Simulation summary

## gaseous ScOBr, name: bromooxoscandium
binary-encounter-Bethe (BEB) theory on Hartree-Fock orbitals with an ωB97M-V threshold results
remark: not checked against measurements; Hartree-Fock's electronic state may differ from DFT's
Maxwellian EII rate coefficient at kT_e = 2 eV: 3.3e-16 m³/s
Maxwellian EII rate coefficient at kT_e = 3 eV: 2.7e-15 m³/s
Maxwellian EII rate coefficient at kT_e = 5 eV: 1.6e-14 m³/s
Maxwellian EII rate coefficient at kT_e = 10 eV: 7.5e-14 m³/s